Computed values

Task: estimate the DFT-PBEsol result for Sr2CuIn3 (Cm) (same cell size and shape as Sr2AuIn3).
Answer: room-temperature resistivity 54.6 μΩ cm

Task: estimate the DFT-r2SCAN result for Ti2NbAlC2 (P3m1).
Answer: room-temperature resistivity 35.1 μΩ cm

Q: What does DFT-r2SCAN give for MoCu4 (I4/m) (same cell size and shape as MoNi4)?
A: The room-temperature resistivity is 42.0 μΩ cm.

Q: What does DFT-r2SCAN give for V6IrCo (Pm-3)?
A: The room-temperature resistivity is 23.6 μΩ cm.